Simulation summary

| crystal | space group | functional | result |
|---|---|---|---|
| MgMnO3 | R3c, #161 | DFT-r2SCAN | enthalpy of formation -2.40 eV/atom |
| RuOsIr2 | R-3, #148 | r2SCAN, fully quasi-harmonic | orientationally averaged coefficient of linear thermal expansion αL at 300 K from fully quasiharmonic r²SCAN calculations 6.7 ppm/°C |